DFT results

non-crystalline InGaZnO4, In atom (neighbours O at 2.11, 2.12 and 2.19 Å; H at 1.98 Å; nearest metal Zn at 2.99 Å; 1.94 Å from the defect) with the most spin in its sphere at an O vacancy holding one H (charge 0; as H on metal; the missing O was bonded to 2 In and 1 Zn; nearest metals In at 1.9 Å, In at 2.2 Å, Zn at 2.4 Å, Ga at 3.4 Å and Ga at 3.6 Å) | LAK on r2SCAN geometries (remark: not checked against measurements; a learned potential made the glass; it may ionize in a larger cell; the isotropic part lacks core polarization; this form is never the stable one in HSE06) | isotropic ¹¹⁵In hyperfine coupling 5196 MHz | principal ¹¹⁵In hyperfine value (smallest in size) 5122 MHz | principal ¹¹⁵In hyperfine value (middle in size) 5130 MHz | principal ¹¹⁵In hyperfine value (largest in size) 5336 MHz
amorphous SiO2 with a surface OH density of 4.1 nm⁻², C atom (in a molecule with no bond to the surface; bonded to 3 H and O) of intact adsorbed Hf(MeCp)2Me(OMe), coverage 0.69 per nm² | r2SCAN ΔSCF on r2SCAN+rVV10 geometries (remark: its lab check passed, but had no case like this; one small patch, and a learned potential made the glass; the surface is metastable, as it has a lower form) | core-level C 1s binding energy (from the vacuum level of the adsorbate-free surface, calibrated to one measured line) 291.86 eV